At the r2SCAN with semicore states level, an O atom (bonded to 1 In, 1 Ga and 1 Zn at 1.85 to 2.13 Å) in amorphous InGaZnO4 of low density (5.53 g/cm³) (defect-free, quenched sample 1) (remark: such values missed their lab check; a learned potential made the glass) shows a ¹⁷O quadrupolar coupling constant C_Q of 4.61 MHz.